Compound & Symmetry & System & Method & Remark & Result \\
\hline
one Re atom on free-standing monolayer 1H-MoTe2 with O in place of one Te of the upper face & - & where it lands from below & r2SCAN+rVV10 & - & electrons lost by Re according to Bader charge analysis 0.15 e; Hirshfeld moment on Re 0.52 μB; N↑ − N↓ 1 μB; distance of closest approach between Re and Mo atoms 2.19 Å; distance of closest approach between Re and Te atoms 2.55 Å \\
interstitial C near the interface of Al2O3 on 4H-SiC(0001) & - & 3.1 Å into the amorphous Al2O3 from interface 1, the Si face, (0001), of 4H-SiC against Al2O3, bonded to 1 Al + 2 O at charge +2, bonded to 4 Al at charge -4 & DFT-HSE06 & one site in one model; a metastable level; its depth differs with its charge; this method missed its lab check & Fermi level above the amorphous Al2O3 VBM at which charge states +1 and 0 have equal formation energy 2.89 eV; thermodynamic transition level (+1/0), energy below the conduction band minimum of amorphous Al2O3 2.55 eV \\
amorphous InGaZnO4 surface with 6.9 OH groups per nm² & - & band of the O-H stretch of OH bonded to two Zn (one mode per cell) at the reacting site before the step O-H* + WF6 → O-WF5* + HF, slab model with a cell area of 1.2 nm² & DFT-PBEsol & such values missed their lab check in r2SCAN+rVV10; one small patch, and a learned potential made the glass & harmonic vibrational wavenumber ν̃ 3642 cm^-1 \\
2H-aluminium nitride & - & Sb atom occupying a N lattice site, charge +2, spin 1, about Cs symmetry, nucleus: Al with 3 N at 1.85 to 1.86 Å and 1 Sb at 2.44 Å, 2.44 Å from the atom with the most spin & PBEsol on HSE06 geometries & - & ²⁷Al CQ 10.6 MHz; spin-up minus spin-down electron count in the atom's Voronoi cell 0.038 electrons \\
H transfer to the surface (W(CH3)6* → W(CH2)(CH3)5* + H*) on the Si-terminated (112) slab of tetragonal WSi2 with a preadsorbed W layer of 18.5 atoms nm⁻² & - & periodic surface cell of 1.24 square nanometres & rev-vdW-DF2 & this method missed its lab check on clean surfaces' barriers; the layer is metastable; only an estimate, as no saddle converged; the clean surface's value is doubtful; further bonds break past the saddle; it binds differently on the clean surface & ΔΔE_TS (covered − clean, each vs. gas phase) -4.80 eV \\
the reaction CH3CH2OH* → CH3CH2O* + H* on Rh(111) precovered with 1.9 (Cp) per nm² & - & 1.57 nm² cell & harmonic transition-state theory on r2SCAN+rVV10//rev-vdW-DF2 & the same calculation in rev-vdW-DF2 missed its lab check on clean surfaces' barriers; any barrier to entering the layer is left out; the slab's lower magnetic state isn't used & log10 of the reactive uptake coefficient at 300 °C, excluding site blocking by the layer -1.4 \\
the reaction cyclo[C(CH2)CHCHCHCH]* + O* → cyclo[C(CH)CHCHCHCH]* + OH* on Ir(100) & - & - & r2SCAN+rVV10//rev-vdW-DF2 & the same calculation in rev-vdW-DF2 missed its lab check & reaction barrier referenced to the separately adsorbed reactants 1.30 eV \\
Ga-Zn-O in the amorphous phase (Ga:Zn at. ratio 1:2) & - & O atom (bonded to 2 Ga and 1 Zn; 3.89 Å from the defect) at interstitial H (charge -1; as a hydroxyl; nearest metals Zn at 2.4 Å, Ga at 2.6 Å, Zn at 2.6 Å, Ga at 2.6 Å and Zn at 3.0 Å) & DFT-r2SCAN & not checked against measurements; a learned potential made the glass; metals trap two of the electrons, and in HSE06 such forms are almost never as stable as charge +1; without the cell's charged background, about 0.2 eV higher per unit of positive charge; with the core hole its sign may differ & initial-state O 1s core-level binding energy shift relative to the O average in the defect-free film 0.13 eV; defect-induced initial-state shift in the O 1s binding energy of the same atom 0.06 eV \\
bare amorphous Al2O3 & - & etch step *OH + *OH → *O + H2O(g) (H2O forming from OH and a neighbouring OH; once the site has reacted with 2 HF), at a site with one O that starts bonded to H at 0.97, Al at 1.86 and Al at 1.87 Å, whose 0.97 Å bond breaks, 1.11 nm² cell & r2SCAN+rVV10 & one patch of a glass that a learned potential made; the initial surface may have a lower form & zero-point energy correction to the activation energy 0.00 eV; ZPE correction to ΔE to the separated products -0.09 eV \\
ZnF2(101) & - & reaction Zn* + 2 F* + HCl(g) → Zn vacancy + ZnFCl(g) + HF(g) at a top Zn atom (originally bonded to 5 F), in-plane supercell area: 1.32 nm2 & ωB97M-V//r2SCAN+rVV10 & r2SCAN+rVV10 missed its lab check on which materials etch & overall reaction energy per atom removed 2.92 eV \\
TMS-silylated amorphous SiO2 with 2.1 O-SiMe3 and 2.1 OH per nm² & - & C atom (in C5H8O2; bonded to H and 2 C) of reacted acetylacetone (enol) (turned into C6H11O2 (with CH3 from the slab, on Si)), coverage = 0.69/nm2 & HSE06 ΔSCF on r2SCAN+rVV10 geometries & its lab check passed, but had no case like this; one small patch, and a learned potential made the glass; the surface is metastable, as it has a lower form; other products may be lower & C 1s binding energy (referenced to the vacuum level of the adsorbate-free surface, calibrated to one measured line) 288.79 eV \\
In-Ga-O in the amorphous phase (In:Ga at. ratio 3:1) & - & O atom (of a hydroxyl; neighbours In at 2.15 Å (which has 5 O), In at 2.34 Å (6 O), In at 2.37 Å (6 O); H at 0.975 Å; 0.98 Å from the defect) at interstitial H (charge -1; as a hydroxyl; nearest metals In at 2.5 Å, In at 2.5 Å, In at 2.8 Å, In at 3.0 Å and In at 3.3 Å) & DFT-r2SCAN & not checked against measurements; a learned potential made the glass; it may ionize in a larger cell; metals trap two of the electrons, and in HSE06 such forms are almost never as stable as charge +1; includes a lasting rearrangement of the glass; without the cell's charged background, about 0.2 eV higher per unit of positive charge; with the core hole its sign may differ & initial-state O 1s core-level binding energy shift relative to the O average in the defect-free film 0.89 eV; defect-induced initial-state shift in the O 1s binding energy of the same atom 0.88 eV \\
HfO2(-111) (monoclinic, hydroxylated, 2.3 terminal OH nm⁻² + 2.3 bridging OH nm⁻²) & - & O atom (bonded to C, and to Hf of the surface) of intact adsorbed RuCpEt(CO)2, coverage = 0.76/nm2 & r2SCAN ΔSCF on r2SCAN+rVV10 geometries & its lab check passed, but had no case like this & O 1s binding energy (referenced to the vacuum level of the adsorbate-free surface, calibrated to one measured line) 538.72 eV; O 1s chemical shift referenced to the substrate's own O 1s line 3.51 eV; initial-state contribution to the O 1s core-level shift relative to the substrate peak 2.88 eV; final-state term of ΔEB(O 1s) relative to the substrate peak 0.63 eV \\
the reaction SiHF2* → SiF2* + H* on Si-terminated HfSi(210) (axes b < c < a) & - & - & RPBE//rev-vdW-DF2 & not checked against measurements & reaction energy for separately adsorbed reactants and products 0.14 eV \\
t-HfO2 (101) slab in vacuum (P42/nmc, 6 cation layers) & - & indexed on a 3.6 × 3.6 × 5.2 Å cell, with 2 H2O taken up on each face, doped with 2 Gd for Hf and 1 O vacancy per 45 Å² cell, dopants in the outermost cation layer at the face with the lower vacuum level before doping & r2SCAN+rVV10 & not checked against measurements; includes the doped film's leaving its phase; sensitive to the arrangement of H & average change in bond vectors upon doping, cation layer 1 counted from the side whose vacuum level is higher before doping 0.08 Å; average change in bond vectors upon doping, cation layer 2 counted from the side whose vacuum level is higher before doping 0.19 Å; average change in bond vectors upon doping, cation layer 3 counted from the side whose vacuum level is higher before doping 0.36 Å; average change in bond vectors upon doping, cation layer 4 counted from the side whose vacuum level is higher before doping 0.47 Å; average change in bond vectors upon doping, cation layer 5 counted from the side whose vacuum level is higher before doping 0.51 Å; average change in bond vectors upon doping, cation layer 6 counted from the side whose vacuum level is higher before doping 0.52 Å \\
Mo(110) with no preadsorbed species & - & band of the antisymmetric C-H stretch of CH3 bonded to three Mo (the higher in wavenumber of 2 such; one mode per cell) at the reacting site after the step AlMe3 → AlMe2* + Me*, slab model with a cell area of 1.1 nm² & rev-vdW-DF2 & such values missed their lab check in r2SCAN+rVV10; the product may have lower forms & harmonic vibrational wavenumber ν̃ 2771 cm^-1 \\
reaction Mo((CH3)3CN)(N(CH3)2)2* → Mo((CH3)3CN)(N(CH3)2)* + N(CH3)2* on Mo/Si-terminated tetragonal MoSi2(110) & - & - & optB88-vdW//rev-vdW-DF2 & this method puts whole depositions too far uphill & reaction energy for separately adsorbed reactants and products 0.02 eV \\
diamond cubic elemental silicon & - & substitutional Au dopant complexed with a Si interstitial, total spin moment of 0 μB in the +1 charge state and 1 μB in the 0 charge state & DFT-r2SCAN & it has rearranged away from the named sites; one charge is never the lowest (negative U); one vibration describes it poorly; from an extrapolated curve; such barriers missed their lab check, and real ones can be far lower & classical electron trapping barrier from configuration-coordinate potential energy curves, defect charge +1 before capture 0.00 eV; electron capture barrier from Marcus theory (initial charge state +1) 0.00 eV \\
cubic gallium monoarsenide & - & B atom occupying a Ga lattice site complexed with the H interstitial, charge 0, spin 1/2, about C3v symmetry, nucleus: B with 1 H at 1.23 Å and 3 As at 2.12 Å, part of the defect, 3.25 Å from the atom with the most spin & DD-PBE0 on HSE06 geometries & - & isotropic hyperfine parameter a for ¹¹B 91.4 MHz; dipolar hyperfine coupling T of ¹¹B (A∥ = a_iso + 2T) 11.1 MHz; CQ(¹¹B) -1.31 MHz; spin-up minus spin-down electron count in the atom's Voronoi cell 0.108 electrons \\
normal Si–Si bond carrying an added S atom close to the Si(001)/SiO2 interface & - & 0.2 Å into the a-SiO2 from interface 2 & DFT-HSE06 & one site in one model; one charge is only metastable; includes a wider rearrangement of the stack; this method missed its lab check & ε(+2/0) − E_VBM, Si -0.26 eV; ε(+1/0) − E_VBM, Si -0.66 eV \\
amorphous indium gallium zinc oxide with an atomic ratio of In:Ga:Zn = 1:1:2 & - & O atom (bonded to 1 Ga and 3 Zn; 2.92 Å from the defect) at interstitial H (charge -1; as H on metal; nearest metals Zn at 1.6 Å, Ga at 1.8 Å, Zn at 2.9 Å, Ga at 3.0 Å and Ga at 3.3 Å) & DFT-r2SCAN & such values missed their lab check; a learned potential made the glass; usually not the lowest form at this charge; includes a lasting rearrangement of the glass & ¹⁷O NMR quadrupolar coupling parameter C_Q -2.23 MHz; EFG asymmetry parameter η 0.23 \\
trigonal hafnium(IV) selenide & P-3m1, #164 & decohesion between adjacent (10-10) planes, 1T, interplanar spacing at the cut 1.08 Å, Se outermost on both halves & r2SCAN+rVV10 & on a k-mesh that may miss the band edges & calculated Eg (rigid opening δ = 0.15 Å) 0.82 eV; calculated Eg (rigid opening δ = 0.3 Å) 0.81 eV; calculated Eg (rigid opening δ = 0.45 Å) 0.80 eV; calculated Eg (rigid opening δ = 0.56 Å) 0.81 eV; calculated Eg (rigid opening δ = 0.6 Å) 0.81 eV; calculated Eg (rigid opening δ = 0.8 Å) 0.80 eV \\
inward diffusion of P at the Ru(10-10) surface & - & 1.4 P atoms/nm², from its most stable site on the surface to that 2.15 to 4.3 Å deep & rev-vdW-DF2 + harmonic transition-state theory & not checked against measurements; the saddle leads to a state with a displaced host atom & common logarithm of the first-order rate constant (s⁻¹) at 200 °C -47.8; common logarithm of the first-order rate constant (s⁻¹) at 300 °C -37.2; common logarithm of the first-order rate constant (s⁻¹) at 400 °C -29.8 \\
orthorhombic zirconium disilicide & Cmcm, #63 & vacancy-mediated migration of Ca, on Si's site, paired with a Si vacancy, axes c < a < b & RPBE on r2SCAN geometries & not checked against measurements; activation energies built on it missed their lab check & migration energy along [100] 1.64 eV; in-plane (010) migration barrier, upper bound 1.69 eV; upper bound on the 3D migration barrier 2.68 eV; maximum saddle-point energy of the dopant-moving jumps, with the lowest dopant–vacancy pair as zero 1.64 eV \\